Within HSE06-D3(BJ)//r2SCAN+rVV10, the reaction O-H* + Zr(OMe)4 → O-Zr(OMe)3* + MeOH (first ligand exchange) on hydroxylated monoclinic-phase ZrO2(-111) at 4.5 bridging OH per nm² (cell area 1.33 nm²) (remark: not checked against measurements) is found to have a reaction energy (from the separated reactants to the separated products) of -3.07 eV, a reaction energy (from the separated reactants to the adsorbed products, before desorption) of -3.66 eV and a desorption energy of the gaseous product of 0.59 eV.

Within rev-vdW-DF2, the bond scission of adsorbed CH3CNCH(CH2)CH2 that gives CH2CH(CH2)N* and CH3C* on the Al-terminated (100) surface of NiAl (remark: not checked against measurements) is found to have a reaction energy (each species adsorbed separately) of -0.71 eV.

the reaction Ir(MeCp)(cod)* + O* → Ir(MeCp)* + cyclo[CH(O)CH2CH2CHCHCH2CH2CH]* on Ir(100) (cod: 1,5-cyclooctadiene) was studied in rev-vdW-DF2 (remark: this method puts whole depositions too far uphill), where its reaction energy (each species adsorbed separately) equals -2.99 eV.

the elementary step HCOOH* → HCO* + OH* over Rh(211) at an (EtCp) precoverage of 1.7 per nm² (supercell area of 1.78 nm²) was studied in optB88-vdW//rev-vdW-DF2 (remark: not checked against measurements), where its reaction energy (each species adsorbed separately) equals -0.56 eV.

Within optB88-vdW//rev-vdW-DF2, the reaction CHOH* → CH* + OH* on Al/Cu-terminated θ-CuAl2(101) (remark: not checked against measurements) is found to have a reaction energy (each species adsorbed separately) of -1.42 eV.

the elementary step CH3CH2I* → CH3CHI* + H* on I-covered Mo(110) with 5.3 preadsorbed I atoms per nm² (supercell area of 1.12 nm²) was studied in r2SCAN+rVV10//rev-vdW-DF2 (remark: not checked against measurements; the layer rearranges into a higher form than its reference, and a lower one may exist), where its reaction energy (each species adsorbed separately) equals 0.46 eV.

Within PBE0-D3(BJ) on r2SCAN+rVV10 geometries, the reaction Si-H + H2S → Si-SH + H2 of one molecule with one Si-H bond in hydrogenated amorphous silicon carbide (SiC:H) with 42% H (modelled as Si40C44H60) (lowest found in a search over such bonds) (remark: the same calculation in r2SCAN+rVV10 missed its lab check on reaction energies; the glass is a bond-switching model) is found to have a reaction energy (from the free gas and the empty glass, with the by-product removed to the gas, negative if favourable) of -0.79 eV.

The reaction I* + H* → HI(g) (recombinative desorption) at an adatom and the nearest rest atom (Si-I and Si-H) on otherwise clean adatom-reconstructed Si(111)-2×2 surface (1.54 nm² supercell) was studied in r2SCAN+rVV10 (remark: not checked against measurements), where its reaction energy (to the separated products) equals 2.73 eV.